Ru(10-10) (clean surface), reaction MoF6 → MoF5* + F*, in-plane cell area 0.92 nm²
functional: optB88-vdW//r²SCAN+rVV10
remark: not checked against measurements; its electronic state is in doubt; r2SCAN+rVV10's magnetism here may be an artefact
energy change from isolated reactants to adsorbed products, surface annealed: -3.30 eV

bare CoSi2(111) slab with a Si-Co-Si top trilayer, reaction [C4H9S]* + Hf(NMe2)4 → NMe2* + [C4H9S]Hf(NMe2)3 (Hf(NMe2)4 = tetrakis(dimethylamido)hafnium) at a full inhibitor layer of butanethiol (bound by BuSH → C4H9S* + H*; 3.6 per nm²), in-plane cell area 1.10 nm²
functional: optB88-vdW//r²SCAN+rVV10
remark: not checked against measurements
reaction energy to the fully separated products, referenced to the separated reactants: 0.52 eV

clean TiN(100), reaction MoCl5 → MoCl4* + Cl* at a full inhibitor layer of CF3C2H4SH (bound by CF3C2H4SH → C3H4SF3* + ½ H2; 5.6 per nm²), less one molecule per cell,, in-plane cell area 1.78 nm²
functional: rev-vdW-DF2//r²SCAN+rVV10
remark: not checked against measurements; a product has no bond to the surface, and might desorb
ΔE_r for forming the adsorbed products from the non-interacting reactants: -0.63 eV

amorphous SiO2 with 4.1 OH per nm², carrying the product of O-H* + Ru(cymene)(chd) → O-Ru(cymene)(chd·H)*, reaction Ru(cymene)(chd·H)* + H2 → RuH(cymene)(chd·H)* + H* (with that H on an atom that held the fragment), 1.45 nm² cell
functional: optB88-vdW//r²SCAN+rVV10
remark: not checked against measurements; a product has no bond to the surface, and might desorb; one patch of a glass that a learned potential made; other bonds change too; the precursor's own reaction is doubtful; the slab has a lower form
ΔE_r for forming the adsorbed products from the non-interacting reactants: -0.60 eV

amorphous Al2O3 with 7.2×10¹⁴ OH/cm², reaction MoCl5 → MoCl4* + Cl* at a full inhibitor layer of (dimethylamino)dimethyl(3,3,3-trifluoropropyl)silane (bound by SiMe2(C2H4CF3)(NMe2) + H* → SiC5H10F3* + C2H7N; 1.8 per nm²), in-plane cell area 1.11 nm²
functional: rev-vdW-DF2//r²SCAN+rVV10
remark: not checked against measurements; a product has no bond to the surface, and might desorb; a surface atom is drawn up, over an unknown barrier; one patch of a glass that a learned potential made; other bonds change too; the slab has a lower form
ΔE_r for forming the adsorbed products from the non-interacting reactants: -1.28 eV

a-Si3N4 with 4.3 F/nm² and 4.3 NH/nm², reaction Ru(PhEt)(Et-chd) → Ru(PhEt)* + Et-chd (Ru(PhEt)(Et-chd) = (1-ethyl-1,4-cyclohexadiene)(ethylbenzene)ruthenium), in-plane cell area 1.16 nm²
functional: r²SCAN+rVV10
remark: not checked against measurements; its edge-sharing tetrahedra may be unusually reactive; one patch of a glass that a learned potential made; the slab has a lower form
ΔE_r for forming the adsorbed products from the non-interacting reactants: -0.01 eV
reaction energy to the fully separated products, referenced to the separated reactants: 0.47 eV
energy of desorption of the volatile product: 0.48 eV

hydroxylated hexagonal La2O3(0001) (10.0 OH/nm²), reaction [C4H9S]* + Ru(tmm)(CO)3 → [C4H9S]Ru(tmm)(CO)2* + CO (Ru(tmm)(CO)3 = tricarbonyl(trimethylenemethane)ruthenium) at a full inhibitor layer of butanethiol (bound by BuSH + OH* → C4H9S* + H2O; 5.8 per nm²), less one molecule per cell,, in-plane cell area 1.20 nm²
functional: HSE06-D3(BJ)//r²SCAN+rVV10
remark: not checked against measurements; other bonds change too; the slab has a lower form; the surface has many forms, and lower ones may exist
ΔE_r for forming the adsorbed products from the non-interacting reactants: 1.81 eV
reaction energy to the fully separated products, referenced to the separated reactants: 1.85 eV

wurtzite-structure (B4) CoO(0001) with 5.7 bridging OH per nm², standing in for the native oxide of cobalt, reaction [C4H9O3P]* + Hf(NMe2)4 → NMe2* + [C4H9O3P]Hf(NMe2)3* (Hf(NMe2)4 = tetrakis(dimethylamido)hafnium) at a full inhibitor layer of butylphosphonic acid (bound by BuPO3H2 → PC4H10O3* + H*; 2.8 per nm²), less one molecule per cell,, in-plane cell area 1.40 nm²
functional: HSE06-D3(BJ)//r²SCAN+rVV10
remark: not checked against measurements; in the adsorbed product the ligand only bridges to the surface
ΔE_r for forming the adsorbed products from the non-interacting reactants: -0.43 eV

Cu(111) (clean surface), reaction TiI4 → TiI3* + I* at a full inhibitor layer of butanethiol (bound by BuSH → C4H9S* + ½ H2; 6.1 per nm²), less one molecule per cell,, in-plane cell area 1.48 nm²
functional: optB88-vdW//r²SCAN+rVV10
remark: not checked against measurements; includes a rearrangement of the surface; other bonds change too; the inhibitors move aside, over an unknown barrier
ΔE_r for forming the adsorbed products from the non-interacting reactants: -0.28 eV

W(110) (clean surface), reaction CoCp2 → C10H9Co* + H* (by C-H scission; CoCp2 = bis(cyclopentadienyl)cobalt), in-plane cell area 1.13 nm²
functional: RPBE//r²SCAN+rVV10
remark: not checked against measurements
ΔE_r for forming the adsorbed products from the non-interacting reactants: -2.23 eV

AlN(0001) surface terminated by NH2 on three quarters of the top Al and by NH3 on the remaining quarter, reaction N-H* + MoOCl4 → N-MoOCl3* + HCl, in-plane cell area 1.00 nm²
functional: optB88-vdW//r²SCAN+rVV10
remark: not checked against measurements; the polar slab has an unscreened field
reaction energy from the separated reactants to the separated products, with the surface annealed: -0.95 eV

bare Co(0001), reaction HfCpCl3 → Hf(C5H5)Cl2* + Cl* (HfCpCl3 = trichloro(cyclopentadienyl)hafnium), 0.84 nm² cell
functional: r²SCAN+rVV10
remark: not checked against measurements
ΔE_r for forming the adsorbed products from the non-interacting reactants: -2.34 eV

amorphous HfO2 with 6.7×10¹⁴ OH/cm², reaction OctPO3H2* → OctPO3H2 at a full inhibitor layer of octylphosphonic acid (bound by OctPO3H2 + OH* → PC8H17O3* + H* + H2O; 5.0 per nm²), in-plane cell area 1.19 nm²
functional: rev-vdW-DF2//r²SCAN+rVV10
remark: r2SCAN+rVV10 missed its lab check on layers' densities and losses; one patch of a glass that a learned potential made
reaction energy ΔE, products fully separated: 2.03 eV

Mo(110) (clean surface), reaction MoF6 → MoF4* + F* + F* at a full inhibitor layer of ethanol (bound by EtOH → C2H5O* + ½ H2; 5.9 per nm²), in-plane cell area 1.54 nm²
functional: rev-vdW-DF2//r²SCAN+rVV10
remark: not checked against measurements; the inhibitors move aside, over an unknown barrier
ΔE_r for forming the adsorbed products from the non-interacting reactants: -3.00 eV

native-oxide model for ruthenium consisting of a disordered RuO2 layer on Ru(0001) with 3.8 OH per square nanometre, reaction O-H* + Ru(chd)(CO)3 → O-Ru(CO)3(chd·H)* (Ru(chd)(CO)3 = tricarbonyl(1,3-cyclohexadiene)ruthenium), in-plane cell area 1.57 nm²
functional: RPBE//r²SCAN+rVV10
remark: not checked against measurements; its electronic state is in doubt; one patch of a glass that a learned potential made; other bonds change too
ΔE_r for forming the adsorbed products from the non-interacting reactants: 1.17 eV

ZnO(0001) (wurtzite, hydroxylated, bridging OH 5.6/nm²), reaction O-H* + Ru(EtCp)2 → O-Ru(EtCp)* + EtCpH (Ru(EtCp)2 = bis(ethylcyclopentadienyl)ruthenium), in-plane cell area 1.08 nm²
functional: r²SCAN+rVV10
remark: not checked against measurements; the polar slab has an unscreened field
ΔE_r for forming the adsorbed products from the non-interacting reactants: 0.21 eV
reaction energy to the fully separated products, referenced to the separated reactants: 1.40 eV
energy of desorption of the volatile product: 1.19 eV